DFT results

According to HSE06 hybrid DFT, MoNi5 in P-62m, no. 189 has a DOS within ~0.2 eV of EF of 0.513 states/eV per atom. At the HSE06 hybrid DFT level, Pt4Zn3Al in I4/mmm, no. 139 shows a lowest Γ-point phonon frequency excluding acoustic modes (imaginary reported as negative) of 70.55 cm^-1. At the r2SCAN meta-GGA level, K4Li2AlGaP4 in I222, no. 23 shows a volume per atom of 23 Å3/atom. According to DFT (PBEsol), Sr4MgO5 in I4/mmm, no. 139 has an E_f of -2.7 eV atom⁻¹.